Computed values

Task: estimate the r²SCAN result for Sn2Si4C3Ge3 (space group Pmm2) (ε_biax = +2% in the (010) plane, all other strains zero).
Answer: E(ε) − E(0) 10.02 meV/atom and average in-plane stress (tensile positive) 4.623 GPa